r²SCAN run on Li6ZnO4 (space group P42/nmc) finished: ρ = 2.92 g/cm3, formation energy with respect to competing phases = -10 meV atom⁻¹, atomization energy per atom = 3.97 eV per atom
a photodiode's simulation (drift-diffusion from r²SCAN and HSE06, with an input set by hand) run on Bi12GeO20 (space group I-4), wavelength: 248, thickness: 2000, diameter: 50, bias: 3, gap: HSE06, bands: semilocal, permittivity: 40 (remark: with an input set by hand) finished: QE at 248 nm = 100 %
HSE run on GaZn₂O₂N (space group R3m, #160) finished: formation energy from the elements = -1.2 eV per atom
r²SCAN run on Al₁₂Sc₇Y₉La₃SbO₄₈ (space group R3, #146) finished: incompressibility = 164 GPa